DFT results

r2SCAN gives Ir2 Mg1 Si1 Sr1 (space group P4/nmm) a compression modulus of 120 GPa.
HSE06 gives C26H24Cd2N6O14 (space group P-1) a calculated smallest valence-to-conduction band separation at the same k-point of 3.17 eV and a calculated band gap with SOC of 3.13 eV.
r2SCAN predicts that Ba3 Cr2 S6 (space group R$\bar{3}$c) has an effective density of states in the valence band at room temperature of 7.1e+19 cm⁻³, a spacing between the uppermost valence band and the next one of like spin of 0.00 eV and a depth of the opposite-spin valence-band top below the VBM of 0.49 eV.
r2SCAN gives Ga6 La1 Mg1 (space group Pmm2) a DOS at E$_F$ of 0.38 per eV per atom.
r2SCAN predicts that Ba1 Cd2 Ge2 Li2 (space group R$\bar{3}$m) has a Ge quadrupolar coupling magnitude of 16.6 MHz and a highest Ge NQR frequency of 2.77 MHz.
r2SCAN gives Mg3 Pd4 Zr1 (space group P4/mmm) an Im ε$_{inter}$ at ħω = 3 eV of 8.1 and an Im ε$_{inter}$ at ħω = 5 eV of 6.1.
r2SCAN+rVV10 shifted to the HSE06 gap gives Br4 Cs2 I2 Pu1 (space group I4/mmm) a real part of the refractive index at 589 nm with the electric field perpendicular to c of 2.08 and a refractive index n$_c$ at 589 nm of 2.24.
r2SCAN gives Co5 Nb1 (space group Cmmm) an absorption cross section per unit volume of a small sphere in water from 400 to 700 nm of 7.9 μm²/μm³ and an absorption cross section per unit volume of a small sphere in water from 700 to 1350 nm of 3.0 μm²/μm³.
r2SCAN+rVV10 gives Ga2 In1 Te4 (space group P$\bar{4}$2m) a plasma frequency ω$_p$ of 3.17 eV, a root mean square (RMS) electron velocity on the Fermi surface of 5.85 ×10⁵ m/s, a ρ·λ of 29.8 ×10⁻¹⁶ Ω m², a smallest intraband plasma frequency of 2.25 eV, a largest intraband plasma frequency of 3.55 eV and a ρ × λ (best axis) of 24.7 ×10⁻¹⁶ Ω m².
r2SCAN predicts that Al8 La3 Ti1 (space group R3m) has a ⟨q$_{Bader}$⟩(La) of 1.06 e, a ⟨q$_{Bader}$⟩(Ti) of 0.90 e and a ⟨q$_{Bader}$⟩(Al) of -0.51 e.
r2SCAN gives Ir1 Sn1 Ti1 (space group Pnma) a DOS at E$_F$ of 0.55 per eV per atom.
r2SCAN predicts that Ir3 La1 Pt2 (space group P6/mmm) has a minimum Ir–Pt interatomic distance of 2.67 Å and a minimum La–Pt interatomic distance of 3.10 Å.
r2SCAN predicts that Au4 Ca1 Cu1 Ga2 (space group R$\bar{3}$m) has a ⟨q$_{Bader}$⟩(Ca) of 1.46 e, a ⟨q$_{Bader}$⟩(Cu) of 0.36 e, a ⟨q$_{Bader}$⟩(Au) of -0.73 e and a ⟨q$_{Bader}$⟩(Ga) of 0.56 e.
r2SCAN+U gives Ba1 O8 V4 (space group C2/m) an elastic shear modulus of 34.7 GPa, a modulus of elasticity of 90.8 GPa, a Poisson's coefficient ν of 0.31, a theoretical density of 4.11 g/cm^3, an incompressibility K of 76.2 GPa and a universal elastic anisotropy index of 3.9.
r2SCAN+U predicts that Ba3 O9 U1 Zr2 (space group P$\bar{3}$m1) has a m$_e$* (∥ ab) of 0.69 mₑ and an electron effective mass along the c axis of 0.96 mₑ.
r2SCAN predicts that Ca2 La3 Sn4 (space group P2$_1$/c) has an electron occupation of the 5p subshell per tin atom of 3.2 and a band center ε_5p − E$_F$ of occupied Sn states of -1.79 eV.
r2SCAN predicts that Ge2 Hf1 Zr1 (space group R$\bar{3}$m) has an unscreened free-electron (Drude) plasma energy of 2.90 eV, a lowest bulk plasmon energy of 17.94 eV, a solar energy absorption of an opaque layer of 48 %, a daylight transmission at 10 nm thickness of 23 %, a width of the energy range where the principal components of Re ε differ in sign of 0.00 eV and an average interband dielectric loss factor ε″ over the 800–2500 nm band of 29.
r2SCAN+rVV10 gives Fr1 Rb1 Te4 (space group P4/mmm) a calculated E$_g$ of 0.00 eV.
r2SCAN predicts that Ba8 Ca3 Nb5 O24 (space group I4/mmm) has a barium electric field gradient (V$_{zz}$) of 3.95 ×10²¹ V/m², a (V$_{xx}$ − V$_{yy}$)/V$_{zz}$ at the Ba site of 0.80, a Ba quadrupolar coupling magnitude of 22.5 MHz and a highest Ba NQR frequency of 12.4 MHz.
r2SCAN gives Er1 In1 Ni1 (space group P$\bar{6}$2m) an average interband dielectric loss factor ε″ over the 800–2500 nm band of 28.
r2SCAN gives ScHfCu6 (space group Pmm2) an absorption cross section per unit volume of a small sphere in water from 400 to 700 nm of 19 μm²/μm³ and an absorption cross section per unit volume of a small sphere in water from 700 to 1350 nm of 5.8 μm²/μm³.
r2SCAN gives HfFe2Al10 (space group Cmcm) a Hf 5d projected DOS at the Fermi level (states/eV per Hf atom) of 0.70, a Fe 3d projected DOS at the Fermi level (states/eV per Fe atom) of 0.45 and an Al 3p projected DOS at the Fermi level (states/eV per Al atom) of 0.097.
r2SCAN+U gives Bi1 Ni1 O3 (space group R3) an average Bader volume per Bi atom of 16.7 Å³, an average Bader volume per Ni atom of 7.6 Å³ and an average Bader volume per O atom of 11.2 Å³.
r2SCAN+rVV10 gives Ca1 Sb1 Y1 (space group I4/mmm) a calcium electric field gradient (V$_{zz}$) of 2.25 ×10²¹ V/m², a (V$_{xx}$ − V$_{yy}$)/V$_{zz}$ at the Ca site of 0.20, a Ca quadrupolar coupling magnitude of 2.22 MHz, a highest Ca NQR frequency of 0.474 MHz, an yttrium electric field gradient (V$_{zz}$) of -4.32 ×10²¹ V/m² and a (V$_{xx}$ − V$_{yy}$)/V$_{zz}$ at the Y site of 0.00.
r2SCAN gives K5NaF6 (space group C2/m) a calculated E$_g$ of 6.88 eV.
r2SCAN predicts that B4 Ir3 Rh3 Sc2 (space group P2/m) has a magnetization M of 0.00 μB/atom.
r2SCAN predicts that Au1 Ba1 Ga2 Ge1 (space group P4mm) has an unscreened free-electron (Drude) plasma energy of 4.33 eV, a lowest principal unscreened plasma frequency of 2.97 eV, a lowest bulk plasmon energy of 11.81 eV, a LSPR quality factor −ε′/ε″ (λ = 633 nm) of 0.43, a solar energy absorption of an opaque layer of 37 % and a daylight transmission at 10 nm thickness of 31 %.
r2SCAN gives Ca2 Ga4 Ge1 Zn3 (space group P$\bar{4}$m2) an average Bader volume per Ca atom of 14.5 Å³, an average Bader volume per Zn atom of 18.6 Å³, an average Bader volume per Ga atom of 20.8 Å³ and an average Bader volume per Ge atom of 22.8 Å³.
r2SCAN gives IrInGe (space group Pnma) a plasma frequency ω$_p$ of 4.39 eV, a root mean square (RMS) electron velocity on the Fermi surface of 5.53 ×10⁵ m/s, a ρ·λ of 15.4 ×10⁻¹⁶ Ω m², a smallest intraband plasma frequency of 4.07 eV, a largest intraband plasma frequency of 4.65 eV and a ρ × λ (best axis) of 14.0 ×10⁻¹⁶ Ω m².
r2SCAN+U predicts that Ca1 F4 Mn1 (space group I4/mcm) has a second-order elastic constant C$_{11}$ of 143 GPa, a second-order elastic constant C$_{12}$ of 25.4 GPa, a second-order elastic constant C$_{13}$ of 32.6 GPa, a second-order elastic constant C$_{33}$ of 167 GPa, a second-order elastic constant C$_{44}$ of 13.3 GPa and a second-order elastic constant C$_{66}$ of 32.6 GPa.
r2SCAN gives As7 Ge1 Zr4 (space group Pm) a second-order elastic constant C$_{44}$ of 58.5 GPa, a second-order elastic constant C$_{55}$ of 79.2 GPa, a second-order elastic constant C$_{66}$ of 98.6 GPa, a second-order elastic constant C$_{15}$ of 1.6 GPa, a second-order elastic constant C$_{25}$ of 1.5 GPa and a second-order elastic constant C$_{35}$ of -2.2 GPa.
r2SCAN gives Cu1 Ni1 Si2 Sr1 (space group I$\bar{4}$m2) a compression modulus of 94 GPa.